r²SCAN run on tetragonal Y4PtAg3 (P4/mmm) finished: colour CIELAB (L*) = 71, colour CIELAB (a*) = 4, colour CIELAB (b*) = 11, colour CIELAB (C*) = 12
r²SCAN run on tetragonal La2Ir4ZnGa3 (P-4m2) finished: interband ε2 (0.5 eV) = 38, interband ε2 (0.75 eV) = 32, interband ε2 (1 eV) = 25, interband ε2 (1.25 eV) = 26, interband ε2 (1.5 eV) = 30, interband ε2 (2 eV) = 22
r²SCAN run on orthorhombic CaPa2F11 (Ibam) finished: volume = 17 Å³/atom
r²SCAN run on tetragonal Zr2As3Se (P4mm) finished: elastic constant (C11) = 187 GPa, elastic constant (C12) = 94.4 GPa, elastic constant (C13) = 66.5 GPa, elastic constant (C33) = 220 GPa, elastic constant (C44) = 61.9 GPa, elastic constant (C66) = 81.8 GPa
r²SCAN run on Sr2Pd4GeSb3 (P-4m2) finished: reflectance (450 nm) = 24 %, reflectance (550 nm) = 57 %, reflectance (633 nm) = 65 %, reflectance (650 nm) = 65 %
r2SCAN + spin-orbit coupling run on hexagonal FrLi(NH2)2 (P6222) finished: valence spin splitting = 2 meV, valence spin splitting coefficient α = 0.10 eV Å, conduction spin splitting = 0.00 meV
HSE06 run on Tl2Fe2Cl7 (Cm) finished: calculated band gap = 2.3 eV
r2SCAN+U run on monoclinic Ca2CrTiO6 (P21/c) finished: field gradient Vzz (Ca) = -1.89 ×10²¹ V/m², field gradient's asymmetry (Ca) = 0.84, quadrupole coupling size (Ca) = 1.86 MHz, highest NQR line (Ca) = 0.369 MHz, field gradient Vzz (Cr) = -7.84 ×10²¹ V/m², field gradient's asymmetry (Cr) = 0.08